compound & system & theory & remark & result \\
\hline
a-SiO2 with an OH site density of 4.1 sites/nm² & reaction [C4H12NSi]* + Ru(cymene)(chd) → [C4H12NSi]Ru(cymene)* + chd (Ru(cymene)(chd) = (1,3-cyclohexadiene)(p-cymene)ruthenium) at a full inhibitor layer of bis(dimethylamino)dimethylsilane (bound by SiMe2(NMe2)2 + H* → SiC4H12N* + C2H7N; 2.1 per nm²), less one molecule per cell,, 1.45 nm² cell & optB88-vdW//r2SCAN+rVV10 & not checked against measurements; from a constrained structure, not a true saddle; one patch of a glass that a learned potential made; the reference layer relaxed to a lower form; the slab has a lower form; the true top may be higher & saddle-point energy relative to the isolated reactants 1.28 eV; ETS − EIS, with the adsorbed state as initial state (IS) 2.58 eV \\
clean (0001) facet of Ru & reaction RuO4 → RuO3* + O* at a full inhibitor layer of 3-hexyne (bound by hexyne → C6H9* + ½ H2; 3.2 per nm²), 1.57 nm² cell & optB88-vdW//r2SCAN+rVV10 & not checked against measurements; from a constrained structure, not a true saddle; its electronic state is in doubt; the top may be a constrained point on the way into the layer & saddle-point energy relative to the isolated reactants -0.83 eV; inhibitor-induced shift in transition-state energy (inhibited minus uninhibited surface, each at its best site) 3.73 eV \\
a-HfO2 with an OH site density of 6.7 sites/nm² & reaction [CH3S]* + Hf(NMe2)4 → NMe2* + [CH3S]Hf(NMe2)3 (Hf(NMe2)4 = tetrakis(dimethylamido)hafnium) at a full inhibitor layer of methanethiol (bound by MeSH + OH* → CH3S* + H2O; 3.3 per nm²), 1.19 nm² cell & ωB97M-V//r2SCAN+rVV10 & not checked against measurements; from a constrained structure, not a true saddle; one patch of a glass that a learned potential made; the products lie above the transition state & saddle-point energy relative to the isolated reactants -0.57 eV \\
phosphosilicate glass with one P to eight Si (modelled as Si32P4O74) & reaction Si-O + HBr → Si-Br + H-O of one molecule with one Si-O bond, at one 1.63 Å bond picked for a low transition state, with the attacked Si bonded to 4 O, and the leaving O to 2 Si at an angle of 127° to the bond & r2SCAN on r2SCAN+rVV10 geometries & barely checked against measurements; the glass is a bond-switching model; probably about 0.2 eV too low, to judge by coupled cluster on molecules & ETS (vs. free gas + empty glass) 0.87 eV; barrier to reaction from the molecule's energetically most favourable state beside the bond 0.88 eV \\
a-InGaZnO4 with an OH site density of 6.9 sites/nm² & reaction [C4H9S]* + HfCl4 → Cl* + [C4H9S]HfCl3 at a full inhibitor layer of butanethiol (bound by BuSH + OH* → C4H9S* + H2O; 5.2 per nm²), 1.16 nm² cell & HSE06-D3(BJ)//r2SCAN+rVV10 & not checked against measurements; from a constrained structure, not a true saddle; one patch of a glass that a learned potential made; the slab has a lower form & saddle-point energy relative to the isolated reactants -0.29 eV; ETS − EIS, with the adsorbed state as initial state (IS) 0.30 eV \\
bare TiN(100) slab & reaction Ru(EtCp)(dmpd) → Ru(dmpd)* + EtCp* (Ru(EtCp)(dmpd) = (2,4-dimethylpentadienyl)(ethylcyclopentadienyl)ruthenium) at a full inhibitor layer of trimethoxy(propyl)silane (bound by Si(nPr)(OMe)3 → SiC5H13O2* + CH3O*; 1.7 per nm²), 1.78 nm² cell & optB88-vdW//r2SCAN+rVV10 & not checked against measurements; from a constrained structure, not a true saddle & saddle-point energy relative to the isolated reactants 2.49 eV; inhibitor-induced shift in transition-state energy (inhibited minus uninhibited surface, each at its best site) 2.30 eV \\
clean (110) facet of W & reaction Ru(tmm)(CO)3 → C7H5O3Ru* + H* (by C-H scission; Ru(tmm)(CO)3 = tricarbonyl(trimethylenemethane)ruthenium) at a full inhibitor layer of trimethoxy(propyl)silane (bound by Si(nPr)(OMe)3 → SiC5H13O2* + CH2O* + ½ H2; 2.0 per nm²), less one molecule per cell,, 1.48 nm² cell & rev-vdW-DF2//r2SCAN+rVV10 & not checked against measurements; the reference layer relaxed to a lower form & saddle-point energy relative to the isolated reactants -3.84 eV; ETS − EIS, with the adsorbed state as initial state (IS) 0.16 eV; inhibitor-induced shift in transition-state energy (inhibited minus uninhibited surface, each at its best site) 1.16 eV; ΔE, separated reactants → adsorbed products -4.66 eV \\
Si36O75H6 model of amorphous SiO2 with a 1:6 OH-to-Si ratio & reaction Si-OH + HCl → Si-Cl + H2O of one molecule with one Si-OH bond, at one 1.62 Å bond picked as typical, with the attacked Si bonded to 4 O, and the leaving O to 1 H and 1 Si at an angle of 122° to the bond & PBE0-D3(BJ) on r2SCAN+rVV10 geometries & barely checked against measurements; the glass is a bond-switching model; probably about 0.2 eV too low, to judge by coupled cluster on molecules; leaves out any barrier to the bond's final parting & ETS (vs. free gas + empty glass) 1.02 eV; barrier to reaction from the molecule's energetically most favourable state beside the bond 1.37 eV \\
clean (110) facet of Mo & reaction TaCl5 → TaCl4* + Cl* at a full inhibitor layer of (dimethylamino)trimethylsilane (bound by SiMe3(NMe2) → SiC5H14N* + ½ H2; 2.0 per nm²), 1.54 nm² cell & rev-vdW-DF2//r2SCAN+rVV10 & not checked against measurements; the inhibitors move aside, over an unknown barrier; the top may be a constrained point on the way into the layer & saddle-point energy relative to the isolated reactants -0.48 eV \\
clean C54-TiSi2(001) surface & reaction [C4H9S]* + Ru(tmm)(CO)3 → [C4H9S]Ru(tmm)(CO)2* + CO (Ru(tmm)(CO)3 = tricarbonyl(trimethylenemethane)ruthenium) at a full inhibitor layer of butanethiol (bound by BuSH → C4H9S* + H*; 5.1 per nm²), 1.57 nm² cell & r2SCAN+rVV10 & not checked against measurements; a structure isn't fully relaxed; from a constrained structure, not a true saddle; the slab has a lower form & saddle-point energy relative to the isolated reactants 4.31 eV; ETS − EIS, with the adsorbed state as initial state (IS) 4.73 eV \\
a-WO3 surface (4.1 OH nm⁻²) representing the native oxide of tungsten & reaction Ru(tmm)(CO)3 → Ru(tmm)(CO)2* + CO (Ru(tmm)(CO)3 = tricarbonyl(trimethylenemethane)ruthenium) at a full inhibitor layer of (dimethylamino)trimethylsilane (bound by SiMe3(NMe2) + H* → SiC3H9* + C2H7N; 2.7 per nm²), less one molecule per cell,, 1.46 nm² cell & r2SCAN+rVV10 & not checked against measurements; an unconfirmed saddle; one patch of a glass that a learned potential made & saddle-point energy relative to the isolated reactants 0.98 eV; ETS − EIS, with the adsorbed state as initial state (IS) 1.73 eV; inhibitor-induced shift in transition-state energy (inhibited minus uninhibited surface, each at its best site) 0.05 eV \\
a-Al2O3 with an OH site density of 7.2 sites/nm² & reaction O-H* + Ru(EtCp)2 → O-Ru(EtCp)* + EtCpH (Ru(EtCp)2 = bis(ethylcyclopentadienyl)ruthenium) at a full inhibitor layer of aniline (bound by aniline + OH* → C6H6N* + H2O; 4.5 per nm²), less one molecule per cell,, 1.11 nm² cell & rev-vdW-DF2//r2SCAN+rVV10 & not checked against measurements; a surface atom is drawn up, over an unknown barrier; from a constrained structure, not a true saddle; one patch of a glass that a learned potential made; the slab has a lower form & saddle-point energy relative to the isolated reactants 3.91 eV; inhibitor-induced shift in transition-state energy (inhibited minus uninhibited surface, each at its best site) 2.97 eV \\